With r2SCAN+rVV10, we obtain for the (111) facet of monoclinic Sr2ScSbO6 a γ_surf of 1.6 J/m^2. Calculations on the (100) facet of La3 Mg1 O1 (space group Pm-3m, no. 221) with r2SCAN+rVV10 yield a γ_surf of 1.0 J/m^2.